{"formula": "Br5INa2Re", "case": "sheet", "xc": "MACE-MPA-0 (machine-learned potential)", "remark": "doubtful: the cell and its end members may not have kept one structure", "E_mix (reference: Na2ReI6 and Na2ReBr6 sheets of the same type) [meV/atom]": 0.823}